First-principles data

HfSc2MgDy6S14 (P2/m), U: 5, valence: 3 by r2SCAN+U, with Dy³⁺ and U = 5 eV -> energy position of the topmost occupied 4f state from r²SCAN+U -5.7 eV, bottom of the unoccupied 4f states (r2SCAN+U) 0.40 eV
Zr3NdF15 (R3m), U: 5, valence: 3 by r2SCAN+U, with Nd³⁺ and U = 5 eV -> energy position of the topmost occupied 4f state from r²SCAN+U -0.4 eV, bottom of the unoccupied 4f states (r2SCAN+U) 6.5 eV
InSmS3 (Pnma), U: 5, valence: 3 by r2SCAN+U, with Sm³⁺ and U = 5 eV -> energy position of the topmost occupied 4f state from r²SCAN+U -5.2 eV